Simulation summary

## Ba2SeTe [No. 123], (110) slab, 13.5 Å thick film
HISS+SOC results
calculated energy gap: 2.56 eV

## BaAuNiSn2 [No. 129]
HSE06 results
remark: doubtful
mean density of states in a window of roughly ±0.2 eV centred on EF: 0.353 states/eV per atom

## Ta2NbMoTe8 [Imm2]
rVV10 results
mean density of states in a window of roughly ±0.4 eV centred on EF: 0.690 states/eV per atom

## Ti6Nb3FeCo2 [Cmmm]
AM05 results
net magnetization: 0.06 μ_B/atom